{"formula": "strontium-doped tetragonal Hf0.5Zr0.5O2 (space group P42/nmc) with Sr on 6.25% of its cation sites and compensating vacancies on 3.12% of its O sites", "case": "clamped to the polar phase's (111) plane at +2% biaxial strain, in its own lowest orientation, one quasi-random Hf15Zr15Sr2O62 cell", "xc": "r2SCAN+rVV10", "remark": "the tetragonal cell is distorted, and is tetragonal only on average", "average transverse effective charge Z*_T of Sr [e]": 2.56, "average transverse effective charge Z*_T of Hf [e]": 5.19, "average transverse effective charge Z*_T of Zr [e]": 5.32, "average transverse effective charge Z*_T of O [e]": -2.62}
{"formula": "polar orthorhombic (Pca21) ZrO2 with Sr on 6.25% of the cation sites and compensating vacancies on 3.12% of the O sites", "case": "(111) film at 0% biaxial strain, one quasi-random Zr30Sr2O62 cell", "xc": "r2SCAN+rVV10", "average transverse effective charge Z*_T of Sr [e]": 2.64, "average transverse effective charge Z*_T of Zr [e]": 5.32, "average transverse effective charge Z*_T of O [e]": -2.66}
{"formula": "strontium-doped Hf0.5Zr0.5O2, monoclinic P21/c polymorph, 3.12% cation-site substitution, 1.56% of O sites vacant as compensation", "case": "clamped to the polar phase's (111) plane at 0% biaxial strain, in its own lowest orientation, one quasi-random Zr16Hf15SrO63 cell", "xc": "r2SCAN+rVV10", "remark": "the monoclinic phase is strongly distorted", "average transverse effective charge Z*_T of Sr [e]": 2.66, "average transverse effective charge Z*_T of Hf [e]": 5.21, "average transverse effective charge Z*_T of Zr [e]": 5.28, "average transverse effective charge Z*_T of O [e]": -2.62}
{"formula": "polar orthorhombic (Pca21) HfO2 with Sr on 3.12% of the cation sites and compensating vacancies on 1.56% of the O sites", "case": "(001) film at -2% biaxial strain, one quasi-random Hf31SrO63 cell", "xc": "r2SCAN+rVV10", "average transverse effective charge Z*_T of Sr [e]": 2.68, "average transverse effective charge Z*_T of Hf [e]": 5.18, "average transverse effective charge Z*_T of O [e]": -2.59}